B2 TiRu (Pm-3m) by LDA => electronic DOS in a window of about ±0.2 eV centered on the Fermi energy 0.278 states/eV per atom, average vF 6.370 10⁵ m/s
2H delafossite copper gallium oxide, ε_biax = +2% in the (0001) plane, all other strains zero by r²SCAN => lowest q = 0 optical phonon frequency ν_opt (minus sign if imaginary) 55.23 cm-1, direction-averaged optical dielectric constant 5.396, mean long-wavelength refractive index 2.323
zinc-blende MnN (F-43m) by AM05 => theoretical electronic band gap 0.00 eV
cubic cesium lead bromide, -0.8% [111] uniaxial strain by PBE => theoretical electronic band gap 1.76 eV
Cd2I3Cl (R-3m) by PBE+D3(BJ) => mean atomic volume 33.5 A^3/atom
Li2CuBi (Fm-3m) by vdW-DF-cx => electronic DOS in a window of about ±0.2 eV centered on the Fermi energy 0.333 states/eV per atom, average vF 7.261 10⁵ m/s
tetragonal BeSnO2 (I-42d) by vdW-DF-cx => theoretical electronic band gap 0.60 eV
tetragonal ordered PbSe0.5Te0.5 (P4/mmm), -0.75% [110] uniaxial strain by PBE => mean lateral strain ε_lat 0.052 %